Simulation summary

Q: What does transition-state theory on HSE06-D3(BJ)//r2SCAN+rVV10 give for the reaction [C2H2O2]H* + RuO4 → [C2H2O2]ORuO2(OH)* at a full inhibitor layer of acetic acid (bound by AcOH + OH* → C2H3O2* + H2O; 3.4 per nm²) on amorphous SiO2 with 4.1 OH per nm² (1.45 nm² cell, gas at 10 Pa) (remark: not checked against measurements; one patch of a glass that a learned potential made; the slab has a lower form; with estimated vibrations)?
A: The log10 of the net rate per site in s⁻¹ at 150 °C, ignoring competing reactions is -10.6, the log10 of the net rate per site in s⁻¹ at 250 °C, ignoring competing reactions is -8.6 and the log10 of the net rate per site in s⁻¹ at 350 °C, ignoring competing reactions is -7.2.